Relaxed structures from a DFT study of atomic H adsorbed on Ni-terminated δ-Ni2Si(100) (axes b < a < c) precovered with 11.5 H per nm²

They can include metastable forms and reference structures, such as a clean host or a free molecule. Learned potentials proposed many of the starting structures, and made any amorphous part.

A slab (H13Ni48Si24), relaxed in rev-vdW-DF2 with the first 32 atoms held:
85
Lattice="10.2355 0 0 -0.551 10.2207 0 0 0 20" pbc="T T F"
Ni 0.311 1.679 6
Ni 7.85 4.234 6
Ni 5.154 6.789 6
Ni 2.457 9.344 6
Ni 4.737 0.949 6.646
Ni 2.041 3.504 6.646
Ni 9.58 6.059 6.646
Ni 6.883 8.614 6.646
Si 9.008 0.055 6.872
Si 6.311 2.61 6.872
Si 3.615 5.165 6.872
Si 0.918 7.72 6.872
Si 2.542 1.332 7.232
Si -0.155 3.887 7.232
Si 7.384 6.443 7.232
Si 4.687 8.998 7.232
Ni 8.507 2.226 7.459
Ni 5.81 4.782 7.459
Ni 3.114 7.337 7.459
Ni 0.417 9.892 7.459
Ni 6.777 0.401 8.104
Ni 4.081 2.956 8.104
Ni 1.384 5.511 8.104
Ni 8.923 8.067 8.104
Ni 0.762 2.154 8.508
Ni 8.3 4.709 8.508
Ni 5.604 7.264 8.508
Ni 2.907 9.819 8.508
Ni 9.268 0.329 9.154
Ni 6.571 2.884 9.154
Ni 3.874 5.439 9.154
Ni 1.178 7.994 9.154
Si 4.99 1.215 9.34
Si 2.291 3.768 9.32
Si 9.832 6.325 9.317
Si 7.134 8.879 9.32
Si 8.771 2.495 9.74
Si 6.064 5.059 9.74
Si 3.368 7.604 9.737
Si 0.67 10.161 9.738
Ni 2.785 1.581 9.985
Ni 0.09 4.143 9.976
Ni 7.626 6.701 9.976
Ni 4.923 9.254 9.985
Ni 7.256 0.877 10.539
Ni 4.53 3.46 10.539
Ni 1.852 6.007 10.551
Ni 9.392 8.561 10.551
Ni 7.839 4.222 11.035
Ni 0.284 1.634 11.068
Ni 5.111 6.759 11.068
Ni 2.387 9.271 11.057
Ni 1.998 3.462 11.543
Ni 9.535 6.012 11.533
Ni 6.843 8.569 11.543
Ni 4.638 0.843 11.585
Si 6.289 2.586 11.873
Si 3.547 5.082 12.068
Si 0.856 7.654 12.064
Si 8.378 10.203 12.068
Si 2.453 1.32 12.341
Si 4.68 8.908 12.341
Si -0.175 3.874 12.354
Si 7.372 6.421 12.354
Ni 8.452 2.172 12.512
Ni 5.758 4.724 12.512
Ni 3.068 7.265 12.576
Ni 0.347 9.843 12.576
Ni 6.677 0.412 12.903
Ni 4.097 2.856 12.903
Ni 1.354 5.507 12.911
Ni 8.92 8.037 12.911
H 5.149 1.384 13.13
H 1.76 0.42 13.623
H 9.21 3.039 13.582
H 6.584 5.527 13.582
H 3.819 8.168 13.623
H 7.709 1.379 13.759
H 2.995 2.223 13.828
H 5.007 3.939 13.759
H 0.516 4.548 13.847
H 2.316 6.476 13.822
H 8.007 7.148 13.847
H -0.399 9.049 13.821
H 5.552 9.498 13.828

A slab (H13Ni48Si24), relaxed in rev-vdW-DF2 with the first 32 atoms held:
85
Lattice="10.2355 0 0 -0.551 10.2207 0 0 0 20" pbc="T T F"
Ni 0.311 1.679 6
Ni 7.85 4.234 6
Ni 5.154 6.789 6
Ni 2.457 9.344 6
Ni 4.737 0.949 6.646
Ni 2.041 3.504 6.646
Ni 9.58 6.059 6.646
Ni 6.883 8.614 6.646
Si 9.008 0.055 6.872
Si 6.311 2.61 6.872
Si 3.615 5.165 6.872
Si 0.918 7.72 6.872
Si 2.542 1.332 7.232
Si -0.155 3.887 7.232
Si 7.384 6.443 7.232
Si 4.687 8.998 7.232
Ni 8.507 2.226 7.459
Ni 5.81 4.782 7.459
Ni 3.114 7.337 7.459
Ni 0.417 9.892 7.459
Ni 6.777 0.401 8.104
Ni 4.081 2.956 8.104
Ni 1.384 5.511 8.104
Ni 8.923 8.067 8.104
Ni 0.762 2.154 8.508
Ni 8.3 4.709 8.508
Ni 5.604 7.264 8.508
Ni 2.907 9.819 8.508
Ni 9.268 0.329 9.154
Ni 6.571 2.884 9.154
Ni 3.874 5.439 9.154
Ni 1.178 7.994 9.154
Si 4.988 1.213 9.322
Si 2.293 3.77 9.339
Si 9.83 6.324 9.322
Si 7.135 8.88 9.319
Si 8.759 2.495 9.737
Si 6.075 5.051 9.738
Si 3.368 7.615 9.739
Si 0.672 10.159 9.738
Ni 2.777 1.589 9.986
Ni 0.088 4.136 9.985
Ni 7.63 6.698 9.978
Ni 4.929 9.257 9.978
Ni 4.561 3.433 10.54
Ni 1.834 6.015 10.54
Ni 7.246 0.897 10.553
Ni 9.391 8.562 10.551
Ni 5.144 6.777 11.035
Ni 0.243 1.606 11.056
Ni 7.822 4.191 11.069
Ni 2.417 9.315 11.067
Ni 4.699 0.907 11.546
Ni 9.539 6.017 11.546
Ni 6.839 8.568 11.535
Ni 1.942 3.4 11.582
Si 3.594 5.143 11.875
Si 6.233 2.54 12.071
Si 0.852 7.636 12.069
Si 8.395 10.211 12.066
Si 2.536 1.245 12.341
Si 9.995 3.876 12.341
Si 7.365 6.431 12.354
Si 4.678 8.978 12.355
Ni 5.756 4.729 12.516
Ni 3.064 7.282 12.512
Ni 8.44 2.179 12.578
Ni 0.374 9.82 12.574
Ni 6.776 0.373 12.913
Ni 3.979 2.973 12.905
Ni 1.406 5.41 12.903
Ni 8.895 8.063 12.911
H 2.449 3.941 13.133
H 1.678 0.499 13.622
H 9.307 2.977 13.623
H 6.514 5.599 13.584
H 3.888 8.087 13.584
H 7.694 1.384 13.824
H 3.405 1.833 13.825
H 5.013 3.936 13.764
H 0.302 4.785 13.83
H 2.304 6.503 13.759
H 8.059 7.103 13.848
H -0.372 9.028 13.82
H 5.315 9.702 13.849

A slab (H13Ni48Si24), relaxed in rev-vdW-DF2 with the first 32 atoms held:
85
Lattice="10.2355 0 0 -0.551 10.2207 0 0 0 20" pbc="T T F"
Ni 0.311 1.679 6
Ni 7.85 4.234 6
Ni 5.154 6.789 6
Ni 2.457 9.344 6
Ni 4.737 0.949 6.646
Ni 2.041 3.504 6.646
Ni 9.58 6.059 6.646
Ni 6.883 8.614 6.646
Si 9.008 0.055 6.872
Si 6.311 2.61 6.872
Si 3.615 5.165 6.872
Si 0.918 7.72 6.872
Si 2.542 1.332 7.232
Si -0.155 3.887 7.232
Si 7.384 6.443 7.232
Si 4.687 8.998 7.232
Ni 8.507 2.226 7.459
Ni 5.81 4.782 7.459
Ni 3.114 7.337 7.459
Ni 0.417 9.892 7.459
Ni 6.777 0.401 8.104
Ni 4.081 2.956 8.104
Ni 1.384 5.511 8.104
Ni 8.923 8.067 8.104
Ni 0.762 2.154 8.508
Ni 8.3 4.709 8.508
Ni 5.604 7.264 8.508
Ni 2.907 9.819 8.508
Ni 9.268 0.329 9.154
Ni 6.571 2.884 9.154
Ni 3.874 5.439 9.154
Ni 1.178 7.994 9.154
Si 4.986 1.217 9.319
Si 7.136 8.874 9.314
Si 2.297 3.774 9.363
Si 9.837 6.332 9.39
Si 8.759 2.494 9.721
Si 6.078 5.054 9.73
Si 3.375 7.62 9.741
Si 0.675 10.163 9.726
Ni 2.775 1.598 10.001
Ni 0.089 4.143 9.974
Ni 7.646 6.69 10.018
Ni 4.933 9.263 9.972
Ni 1.846 6.022 10.514
Ni 7.247 0.903 10.565
Ni 4.562 3.44 10.551
Ni 9.398 8.562 10.564
Ni 5.156 6.773 11.037
Ni 0.227 1.597 11.051
Ni 7.803 4.155 11.056
Ni 2.417 9.334 11.06
Ni 4.708 0.914 11.541
Ni 6.835 8.587 11.528
Ni 1.939 3.399 11.632
Ni 9.523 5.972 11.673
Si 3.591 5.144 11.885
Si 0.868 7.657 12.018
Si 8.942 0 12.071
Si 6.236 2.545 12.089
Si 9.986 3.774 12.251
Si 2.544 1.239 12.351
Si 7.328 6.456 12.376
Si 4.678 8.992 12.354
Ni 5.751 4.734 12.54
Ni 3.079 7.298 12.492
Ni 8.427 2.166 12.638
Ni 0.373 9.821 12.583
Ni 6.771 0.376 12.934
Ni 3.997 2.963 12.922
Ni 1.42 5.439 12.891
Ni 8.875 8.09 12.925
H 2.311 3.929 13.185
H -0.205 5.348 13.235
H 1.677 0.506 13.628
H 9.333 3.044 13.628
H 6.527 5.59 13.61
H 3.884 8.093 13.579
H 2.341 6.529 13.727
H 3.454 1.78 13.814
H 5.016 3.936 13.786
H -0.388 9.05 13.833
H 7.676 1.369 13.878
H 7.912 7.246 13.858
H 5.305 9.702 13.859

A slab (H13Ni48Si24), relaxed in rev-vdW-DF2 with the first 32 atoms held:
85
Lattice="10.2355 0 0 -0.551 10.2207 0 0 0 20" pbc="T T F"
Ni 0.311 1.679 6
Ni 7.85 4.234 6
Ni 5.154 6.789 6
Ni 2.457 9.344 6
Ni 4.737 0.949 6.646
Ni 2.041 3.504 6.646
Ni 9.58 6.059 6.646
Ni 6.883 8.614 6.646
Si 9.008 0.055 6.872
Si 6.311 2.61 6.872
Si 3.615 5.165 6.872
Si 0.918 7.72 6.872
Si 2.542 1.332 7.232
Si -0.155 3.887 7.232
Si 7.384 6.443 7.232
Si 4.687 8.998 7.232
Ni 8.507 2.226 7.459
Ni 5.81 4.782 7.459
Ni 3.114 7.337 7.459
Ni 0.417 9.892 7.459
Ni 6.777 0.401 8.104
Ni 4.081 2.956 8.104
Ni 1.384 5.511 8.104
Ni 8.923 8.067 8.104
Ni 0.762 2.154 8.508
Ni 8.3 4.709 8.508
Ni 5.604 7.264 8.508
Ni 2.907 9.819 8.508
Ni 9.268 0.329 9.154
Ni 6.571 2.884 9.154
Ni 3.874 5.439 9.154
Ni 1.178 7.994 9.154
Si 4.989 1.215 9.319
Si 2.292 3.769 9.323
Si 9.832 6.325 9.339
Si 7.133 8.879 9.322
Si 8.762 2.493 9.738
Si 6.063 5.051 9.738
Si 3.377 7.605 9.739
Si 0.671 10.17 9.738
Ni 2.784 1.592 9.978
Ni 0.08 4.143 9.985
Ni 7.627 6.691 9.986
Ni 4.933 9.253 9.978
Ni 1.863 5.988 10.54
Ni 9.374 8.572 10.54
Ni 7.247 0.896 10.553
Ni 4.55 3.451 10.551
Ni 2.446 9.334 11.035
Ni 0.27 1.648 11.069
Ni 7.782 4.161 11.056
Ni 5.127 6.747 11.068
Ni 4.694 0.902 11.535
Ni 2 3.461 11.547
Ni 6.843 8.573 11.546
Ni 9.481 5.956 11.582
Si 0.897 7.698 11.876
Si 6.25 2.545 12.066
Si 3.534 5.095 12.071
Si 8.391 10.193 12.072
Si -0.162 3.801 12.341
Si 7.298 6.432 12.341
Si 2.531 1.312 12.354
Si 4.668 8.987 12.355
Ni 3.062 7.285 12.512
Ni 0.367 9.835 12.515
Ni 8.463 2.157 12.577
Ni 5.741 4.735 12.573
Ni 6.75 0.398 12.912
Ni 4.079 2.928 12.911
Ni 1.281 5.529 12.903
Ni 8.945 7.967 12.905
H -0.238 6.488 13.135
H 1.744 0.419 13.585
H 9.211 3.065 13.623
H 6.598 5.536 13.621
H 3.82 8.151 13.584
H 7.71 1.37 13.823
H 3.166 2.04 13.847
H 4.991 3.945 13.82
H 0.714 4.391 13.829
H 2.325 6.484 13.758
H 7.839 7.332 13.826
H -0.386 9.051 13.764
H 5.356 9.664 13.849
